formula	space group	case	functional	remark	result
PtSnS4	P-3m1	put: donor, on: anion, density: saturated, kelvin: 300, level: hse06-edges	py-sc-fermi, on r2SCAN+rVV10's energies with HSE06's band edges	-	log10 of the free electron concentration in cm⁻³ at 300 K 17.7; log10 of the dissolved n-type dopant concentration (atoms/cm³) 18.6; E_C − E_F at 300 K 0.11 eV
Ba3Lu2O6	I4/mmm, #139	-	py-sc-fermi, on r2SCAN's energies with HSE06's band edges	or less	log10 of the free electron concentration in cm⁻³ at 300 K 8.0
BiSbO4	P-1	put: donor, on: anion, density: saturated, kelvin: 300, level: hse06-edges	py-sc-fermi, on r2SCAN's energies with HSE06's band edges	-	log10 of the free electron concentration in cm⁻³ at 300 K 9.1; log10 of the dissolved n-type dopant concentration (atoms/cm³) 18.1; E_C − E_F at 300 K 0.64 eV
BaSr3Ti2O8	Amm2, #38	put: donor, on: cation, density: saturated, kelvin: 300, level: hse06-edges	py-sc-fermi, on r2SCAN's energies with HSE06's band edges	-	log10 of the free electron concentration in cm⁻³ at 300 K 20.9; E_C − E_F at 300 K -0.15 eV